First-principles data

Compound; Space group; System; Method; Volume [Å³/atom]
PtSn3S8; #166; +1.6% biaxial strain in the (0001) plane; PET-OMAD-S (machine-learned potential); 23.0
Fe4MnNb; #187; -; SevenNet-l3i5 (machine-learned potential); 12.6